Relaxed structures from a DFT study of S on Zn's site at the perfect screw dislocation in ZnS (F-43m)

They can include metastable forms and reference structures, such as a clean host or a free molecule. Learned potentials proposed many of the starting structures, and made any amorphous part.

The defect in the dipole's cell (S289Zn287, charge -1, net moment 1 μB), relaxed in r2SCAN:
576
Lattice="20.1315 -18.6379 1.9058 19.5898 18.6379 -1.9058 0 0 15.2456" pbc="T T T"
Zn 13.935 9.687 -0.77
S 13.929 12.015 -0.842
Zn 27.165 9.771 -0.682
S 18.358 8.9 -0.578
S 24.966 8.98 -0.553
Zn 16.129 12.768 -0.575
S 22.768 5.845 -0.46
Zn 18.358 6.569 -0.508
Zn 24.964 6.644 -0.529
Zn 20.553 9.697 -0.513
S 20.552 12.028 -0.459
Zn 22.743 12.83 -0.453
S 16.118 15.088 -0.435
Zn 22.781 3.512 -0.311
S 22.716 15.16 -0.264
Zn 18.296 15.891 -0.273
S 1.928 -0.387 0.085
Zn 37.342 0.376 0.088
Zn 27.305 0.45 0.123
Zn 4.096 0.429 0.175
Zn 25.167 -2.668 0.339
Zn 11.93 -2.745 0.409
S 8.492 -0.346 0.391
S 4.042 2.749 0.431
S 29.634 -3.448 0.549
Zn 6.228 3.535 0.614
Zn 29.632 -5.77 0.745
Zn 32.6 3.449 0.739
S 6.225 5.861 0.669
S 32.707 5.805 0.833
Zn 8.432 6.606 0.89
Zn 10.625 9.711 0.93
Zn 31.878 -2.801 1.013
Zn 9.793 -5.757 1.14
S 10.663 2.677 1.075
S 30.478 2.69 1.128
S 12.85 5.777 1.123
Zn 10.653 0.351 1.167
Zn 28.258 6.68 1.195
S 15.048 8.883 1.152
S 28.266 9.01 1.209
S 7.583 -6.53 1.323
S 31.881 -0.487 1.256
Zn 12.871 3.442 1.286
Zn 15.052 6.554 1.267
Zn 17.245 9.666 1.316
S 17.247 11.993 1.334
S 9.813 -3.422 1.362
S 19.466 5.806 1.412
S 26.062 5.886 1.375
Zn 21.662 6.605 1.44
S 21.661 8.939 1.394
Zn 23.857 9.737 1.362
S 23.857 12.073 1.44
Zn 19.437 12.791 1.45
S 17.286 2.676 1.48
Zn 26.07 3.549 1.514
Zn 5.307 -2.662 1.608
S 15.137 -0.463 1.595
S 23.876 2.744 1.608
Zn 19.479 3.475 1.561
S 19.417 15.117 1.619
Zn 17.322 0.346 1.704
Zn 21.597 15.927 1.664
S 21.736 -0.394 1.835
Zn 33.981 0.311 1.916
Zn 23.922 0.413 1.864
S 38.408 -0.429 1.976
S 28.45 -0.295 1.985
Zn 0.845 0.393 2.02
S 19.661 -3.52 2.089
Zn 15.261 -2.77 2.093
Zn 21.85 -2.716 2.123
S 5.198 -0.356 2.066
Zn 19.764 -15.152 2.308
Zn 19.702 -5.846 2.303
S 13.088 -3.56 2.322
S 26.289 -3.467 2.269
Zn 28.467 -2.554 2.341
Zn 7.363 0.45 2.298
S 17.584 -15.951 2.352
S 19.748 -12.823 2.429
Zn 21.939 -12.031 2.442
S 21.936 -9.701 2.432
S 17.512 -6.644 2.36
S 24.121 -6.582 2.374
Zn 36.009 3.428 2.382
Zn 15.315 -12.091 2.546
Zn 17.518 -8.975 2.456
Zn 24.132 -8.909 2.499
Zn 26.324 -5.787 2.478
S 33.829 2.621 2.533
S 7.343 2.765 2.532
S 15.323 -9.753 2.593
Zn 13.105 -5.877 2.565
S 28.554 -9.701 2.681
S 30.747 -6.598 2.69
S 9.54 5.807 2.826
Zn 31.579 6.576 2.763
Zn 10.894 -8.91 2.899
Zn 9.545 3.475 2.935
S 11.731 8.9 2.864
S 10.899 -6.571 3.002
Zn 32.963 -5.88 2.971
S 32.975 -3.559 2.98
Zn 29.387 3.501 2.97
Zn 11.744 6.57 3.001
Zn 13.944 9.639 3.046
S 13.951 11.959 2.983
S 29.368 5.863 3.053
Zn 27.164 9.767 3.137
S 11.819 -0.523 3.226
S 13.973 2.646 3.226
S 16.158 5.776 3.197
S 18.353 8.901 3.234
Zn 16.136 12.757 3.237
Zn 6.466 -5.775 3.256
Zn 18.354 6.569 3.303
Zn 24.961 6.644 3.282
S 24.964 8.98 3.261
Zn 20.548 9.698 3.298
Zn 35.15 -2.773 3.388
Zn 8.602 -2.619 3.412
S 27.175 2.773 3.415
Zn 16.17 3.442 3.359
S 22.765 5.844 3.353
S 20.546 12.03 3.354
Zn 22.739 12.83 3.36
S 16.138 15.079 3.382
S 6.43 -3.438 3.474
Zn 13.994 0.305 3.45
S 20.585 2.708 3.487
Zn 22.777 3.511 3.497
Zn 18.311 15.89 3.54
S 18.442 -0.427 3.643
S 22.709 15.159 3.552
Zn 20.629 0.38 3.714
Zn 27.156 0.426 3.675
S 35.105 -0.464 3.798
S 24.99 -0.376 3.81
S 1.939 -0.392 3.906
Zn 37.269 0.351 3.88
S 16.368 -3.553 4.018
Zn 18.549 -2.747 3.972
Zn 4.103 0.428 3.991
S 22.96 -3.493 4.056
Zn 25.159 -2.694 4.127
S 20.881 -15.924 4.197
Zn 23.063 -15.121 4.25
S 20.809 -6.616 4.222
Zn 11.928 -2.748 4.221
S 8.488 -0.348 4.205
S 4.043 2.748 4.245
Zn 18.622 -12.077 4.343
Zn 20.819 -8.946 4.331
Zn 16.402 -5.878 4.262
Zn 23.003 -5.819 4.258
S 29.626 -3.459 4.344
S 16.43 -12.869 4.431
S 23.05 -12.793 4.35
S 18.625 -9.743 4.359
S 25.242 -9.681 4.421
S 27.434 -6.58 4.414
Zn 6.228 3.533 4.427
Zn 25.245 -12.009 4.467
Zn 14.207 -8.99 4.512
S 14.212 -6.659 4.459
Zn 32.724 3.414 4.505
S 6.223 5.857 4.481
Zn 27.447 -8.909 4.561
Zn 29.636 -5.786 4.555
S 32.696 5.768 4.637
Zn 8.43 6.599 4.703
Zn 10.621 9.696 4.742
S 11.998 -9.717 4.772
Zn 31.833 -2.851 4.866
S 10.661 2.675 4.888
S 12.848 5.774 4.937
Zn 9.791 -5.76 4.952
Zn 10.649 0.349 4.979
S 30.454 2.848 4.978
Zn 28.271 6.626 4.974
S 15.048 8.874 4.98
S 28.27 8.969 5.012
S 7.582 -6.534 5.137
Zn 12.87 3.439 5.099
Zn 15.052 6.546 5.086
Zn 17.244 9.664 5.132
S 9.812 -3.426 5.173
S 19.463 5.805 5.223
S 26.064 5.875 5.184
S 21.658 8.938 5.205
Zn 23.853 9.737 5.173
S 17.243 11.993 5.156
Zn 30.187 0.643 5.271
S 17.283 2.674 5.291
Zn 26.073 3.542 5.301
Zn 21.657 6.605 5.25
S 23.856 12.072 5.25
Zn 19.432 12.792 5.266
Zn 5.301 -2.663 5.421
S 32.008 -0.607 5.36
S 15.135 -0.466 5.407
S 23.88 2.742 5.417
Zn 19.476 3.473 5.373
S 19.409 15.119 5.443
Zn 17.32 0.343 5.515
Zn 21.589 15.929 5.481
S 21.73 -0.397 5.651
S 28.234 -0.372 5.716
Zn 23.912 0.417 5.686
S 38.383 -0.429 5.766
Zn 34.072 0.334 5.801
Zn 0.825 0.388 5.823
S 19.655 -3.525 5.899
Zn 15.258 -2.774 5.905
Zn 21.843 -2.72 5.932
S 5.193 -0.358 5.886
Zn 19.749 -15.166 6.117
Zn 19.696 -5.852 6.114
S 13.085 -3.566 6.134
S 26.283 -3.468 6.08
Zn 7.358 0.448 6.114
S 17.564 -15.97 6.163
S 19.739 -12.835 6.241
S 21.93 -9.707 6.244
S 17.507 -6.652 6.171
S 24.116 -6.586 6.185
Zn 28.497 -2.689 6.189
Zn 36.017 3.426 6.202
Zn 21.931 -12.038 6.253
Zn 17.51 -8.984 6.267
Zn 24.128 -8.915 6.31
Zn 26.317 -5.798 6.289
S 7.342 2.763 6.345
Zn 15.308 -12.105 6.353
S 15.315 -9.768 6.404
Zn 13.101 -5.883 6.376
S 33.825 2.622 6.37
S 28.549 -9.709 6.494
S 30.743 -6.615 6.503
S 9.539 5.806 6.64
Zn 31.59 6.568 6.578
Zn 10.889 -8.922 6.706
Zn 9.543 3.474 6.748
S 11.73 8.901 6.68
S 10.896 -6.583 6.812
Zn 32.975 -5.947 6.789
S 33.011 -3.651 6.768
Zn 11.743 6.571 6.815
S 13.945 11.961 6.825
S 29.369 5.865 6.88
Zn 13.942 9.641 6.874
Zn 27.164 9.761 6.929
S 11.821 -0.525 7.038
S 13.974 2.645 7.039
Zn 29.342 3.54 6.97
S 16.159 5.772 7.014
S 18.355 8.897 7.047
Zn 6.464 -5.774 7.066
Zn 18.355 6.566 7.116
Zn 24.958 6.64 7.089
S 24.963 8.975 7.068
Zn 20.549 9.696 7.111
Zn 16.132 12.757 7.061
Zn 35.157 -2.783 7.2
Zn 8.604 -2.62 7.222
S 27.156 2.769 7.235
Zn 16.17 3.439 7.173
S 22.764 5.843 7.162
S 20.55 12.028 7.164
Zn 22.741 12.83 7.17
S 16.118 15.078 7.221
S 6.431 -3.438 7.283
Zn 13.995 0.304 7.263
S 20.586 2.706 7.298
Zn 22.777 3.511 7.308
S 22.714 15.159 7.36
Zn 18.292 15.887 7.365
S 18.439 -0.43 7.455
Zn 20.624 0.378 7.529
S 25.008 -0.375 7.619
Zn 27.173 0.461 7.596
S 35.164 -0.493 7.659
S 1.91 -0.39 7.723
Zn 37.297 0.337 7.709
S 16.367 -3.557 7.829
Zn 18.548 -2.75 7.784
Zn 4.081 0.425 7.805
S 22.954 -3.495 7.865
Zn 25.149 -2.699 7.944
S 20.874 -15.928 8.006
S 20.805 -6.619 8.033
Zn 11.928 -2.749 8.032
S 8.491 -0.349 8.016
Zn 23.057 -15.125 8.06
Zn 20.814 -8.95 8.143
Zn 16.4 -5.882 8.073
Zn 22.999 -5.822 8.071
S 4.037 2.746 8.056
S 16.422 -12.874 8.242
S 23.045 -12.797 8.161
Zn 18.617 -12.082 8.154
S 18.62 -9.747 8.17
S 25.238 -9.684 8.233
S 27.429 -6.584 8.224
S 29.621 -3.466 8.171
Zn 6.224 3.533 8.238
Zn 25.241 -12.012 8.278
Zn 14.206 -8.996 8.324
S 14.21 -6.665 8.271
S 31.967 -0.523 8.338
S 6.222 5.858 8.293
Zn 27.444 -8.914 8.373
Zn 29.633 -5.799 8.369
Zn 32.67 3.416 8.363
S 32.687 5.764 8.455
Zn 8.43 6.605 8.514
S 11.997 -9.727 8.58
Zn 31.862 -2.813 8.582
Zn 10.623 9.712 8.554
S 10.662 2.675 8.7
S 12.849 5.775 8.749
Zn 9.79 -5.762 8.76
Zn 10.652 0.349 8.791
Zn 28.254 6.663 8.789
S 15.051 8.875 8.799
S 28.265 8.993 8.817
S 7.582 -6.54 8.942
S 30.447 2.732 8.864
Zn 12.87 3.44 8.911
Zn 15.053 6.547 8.901
Zn 17.248 9.661 8.945
S 9.812 -3.428 8.983
S 19.465 5.803 9.035
S 26.06 5.875 8.993
S 21.661 8.937 9.016
Zn 23.856 9.736 8.983
S 17.252 11.987 8.968
S 17.286 2.673 9.105
Zn 26.059 3.544 9.144
Zn 21.66 6.604 9.064
S 23.858 12.071 9.061
Zn 19.44 12.789 9.077
Zn 5.304 -2.661 9.23
S 15.138 -0.466 9.219
S 23.874 2.736 9.229
Zn 19.48 3.472 9.186
S 19.42 15.114 9.25
Zn 17.324 0.343 9.331
Zn 21.598 15.927 9.289
S 21.733 -0.4 9.461
S 28.221 -0.375 9.546
Zn 23.914 0.41 9.501
S 38.352 -0.435 9.623
Zn 33.819 0.268 9.618
Zn 30.33 0.475 9.564
S 19.656 -3.526 9.711
Zn 15.26 -2.772 9.716
Zn 21.845 -2.723 9.748
S 5.196 -0.356 9.69
Zn 0.799 0.383 9.653
Zn 19.748 -15.167 9.929
Zn 19.695 -5.854 9.927
S 13.087 -3.564 9.944
S 26.26 -3.48 9.889
Zn 7.361 0.451 9.921
S 17.569 -15.978 9.975
S 17.506 -6.655 9.983
S 24.111 -6.591 9.997
Zn 28.46 -2.689 10.01
Zn 36.002 3.406 10.005
S 19.736 -12.836 10.052
Zn 21.929 -12.04 10.065
S 21.927 -9.709 10.055
Zn 17.508 -8.987 10.08
Zn 24.124 -8.919 10.123
Zn 26.312 -5.807 10.103
Zn 15.305 -12.113 10.171
S 15.312 -9.774 10.217
Zn 13.103 -5.881 10.187
S 33.812 2.601 10.177
S 7.343 2.766 10.155
S 28.552 -9.702 10.306
S 30.739 -6.596 10.319
S 9.542 5.811 10.45
Zn 31.588 6.587 10.398
Zn 10.891 -8.917 10.516
S 11.732 8.912 10.489
S 10.897 -6.579 10.621
Zn 32.95 -5.857 10.593
S 32.944 -3.538 10.556
Zn 9.545 3.478 10.558
Zn 11.745 6.58 10.625
S 13.939 11.998 10.61
S 29.358 5.917 10.679
Zn 13.937 9.674 10.675
Zn 27.163 9.771 10.744
S 11.822 -0.524 10.849
Zn 29.328 3.6 10.754
S 16.161 5.774 10.827
Zn 6.466 -5.775 10.872
S 13.975 2.647 10.85
Zn 18.358 6.567 10.929
Zn 24.961 6.64 10.906
S 18.359 8.897 10.86
S 24.965 8.976 10.879
Zn 20.553 9.696 10.923
Zn 16.135 12.766 10.861
Zn 35.112 -2.766 11.029
Zn 8.604 -2.618 11.033
Zn 16.171 3.441 10.984
S 22.766 5.84 10.974
S 20.553 12.027 10.978
Zn 22.744 12.83 10.982
S 16.129 15.086 11.008
S 6.432 -3.438 11.093
Zn 13.996 0.306 11.073
S 20.59 2.705 11.111
S 27.159 2.768 11.051
Zn 22.781 3.508 11.129
S 22.716 15.159 11.172
Zn 18.304 15.891 11.166
S 18.449 -0.427 11.269
Zn 20.639 0.377 11.348
S 24.997 -0.377 11.438
S 31.565 -0.279 11.431
Zn 27.159 0.448 11.438
S 34.996 -0.463 11.52
S 1.932 -0.392 11.523
Zn 37.184 0.331 11.539
S 16.37 -3.553 11.64
Zn 18.552 -2.747 11.597
Zn 4.097 0.429 11.611
S 22.958 -3.494 11.681
S 20.869 -15.931 11.819
S 20.806 -6.62 11.845
Zn 11.93 -2.747 11.843
Zn 25.156 -2.698 11.771
S 8.492 -0.346 11.825
Zn 23.053 -15.126 11.872
Zn 16.403 -5.877 11.885
Zn 23 -5.821 11.885
S 4.042 2.749 11.866
S 23.046 -12.798 11.972
Zn 18.612 -12.087 11.967
S 18.62 -9.75 11.982
S 25.24 -9.681 12.044
Zn 20.814 -8.95 11.955
S 27.432 -6.575 12.038
S 29.584 -3.448 11.977
Zn 6.228 3.537 12.049
S 16.419 -12.886 12.054
Zn 25.241 -12.01 12.09
Zn 14.209 -8.987 12.136
S 14.213 -6.657 12.081
S 6.226 5.862 12.103
Zn 27.445 -8.906 12.186
Zn 29.637 -5.778 12.191
Zn 32.699 3.442 12.158
Zn 31.727 -2.506 12.27
S 32.702 5.8 12.265
Zn 8.434 6.61 12.325
S 11.999 -9.71 12.391
Zn 10.628 9.725 12.364
S 10.663 2.678 12.51
Zn 9.792 -5.759 12.571
Zn 10.652 0.352 12.601
S 12.851 5.78 12.558
Zn 28.252 6.675 12.611
S 15.048 8.89 12.599
S 28.265 9.007 12.631
S 30.445 2.95 12.661
Zn 12.871 3.445 12.721
Zn 15.052 6.559 12.708
S 7.583 -6.532 12.753
S 9.813 -3.424 12.794
S 19.468 5.804 12.847
S 26.063 5.875 12.806
S 21.664 8.937 12.828
Zn 17.247 9.668 12.753
Zn 23.859 9.737 12.795
S 17.247 11.995 12.774
S 17.287 2.674 12.915
Zn 21.663 6.604 12.875
S 23.861 12.072 12.872
Zn 19.437 12.792 12.886
Zn 5.307 -2.662 13.041
S 15.139 -0.464 13.029
S 23.884 2.739 13.044
Zn 19.48 3.473 12.997
Zn 26.079 3.539 12.975
Zn 17.324 0.344 13.138
Zn 30.271 0.721 13.1
S 19.417 15.119 13.059
Zn 21.597 15.931 13.1
S 21.753 -0.392 13.281
Zn 23.947 0.413 13.345
S 38.382 -0.427 13.386
S 28.254 -0.319 13.376
Zn 0.825 0.391 13.439
S 19.662 -3.52 13.523
Zn 15.261 -2.77 13.527
S 5.199 -0.355 13.501
Zn 33.959 0.38 13.546
Zn 21.851 -2.714 13.563
Zn 19.74 -15.173 13.739
Zn 19.702 -5.846 13.739
S 26.287 -3.454 13.712
Zn 7.363 0.452 13.732
S 17.556 -15.977 13.787
S 17.512 -6.645 13.794
S 24.12 -6.581 13.809
S 13.088 -3.56 13.756
Zn 28.496 -2.634 13.839
S 19.738 -12.838 13.862
Zn 21.929 -12.038 13.875
S 21.932 -9.706 13.866
Zn 17.516 -8.976 13.89
Zn 24.129 -8.91 13.933
Zn 26.321 -5.783 13.915
Zn 15.315 -12.093 13.98
S 15.321 -9.756 14.026
Zn 13.105 -5.876 13.999
S 33.848 2.691 13.999
S 7.345 2.768 13.966
S 28.557 -9.696 14.115
S 30.751 -6.584 14.126
Zn 31.592 6.598 14.214
Zn 10.892 -8.908 14.331
S 32.937 -3.478 14.295
S 9.543 5.813 14.26
S 11.733 8.914 14.297
S 10.898 -6.57 14.433
Zn 32.955 -5.792 14.372
S 31.866 -0.323 14.406
Zn 9.546 3.48 14.369
Zn 11.747 6.582 14.434
S 29.358 5.96 14.505
S 16.161 5.775 14.632
Zn 6.468 -5.773 14.687
S 11.822 -0.522 14.659
S 13.975 2.648 14.66
Zn 29.361 3.647 14.67
Zn 35.112 -2.76 14.806
Zn 8.606 -2.617 14.845
Zn 16.171 3.443 14.793
S 6.433 -3.437 14.905
Zn 13.996 0.307 14.884
S 20.588 2.709 14.921
S 27.177 2.779 14.873
S 18.444 -0.425 15.077
Zn 20.63 0.381 15.15
S 35.218 -0.466 15.29
S 25.072 -0.349 15.263
Zn 18.553 -2.745 15.407
S 16.371 -3.55 15.452
S 22.97 -3.482 15.491
S 20.875 -15.925 15.627
Zn 16.44 -15.184 15.725
Zn 23.058 -15.122 15.681
S 20.815 -6.609 15.656
Zn 16.406 -5.874 15.696
Zn 23.01 -5.808 15.695
S 23.049 -12.794 15.782
Zn 18.631 -12.067 15.777
S 18.631 -9.733 15.792
Zn 20.824 -8.939 15.765
S 27.435 -6.576 15.846
S 16.44 -12.848 15.866
Zn 25.244 -12.007 15.9
S 25.243 -9.679 15.854
Zn 14.214 -8.98 15.948
S 14.216 -6.651 15.893
Zn 27.448 -8.905 15.994
S 12.004 -9.696 16.204
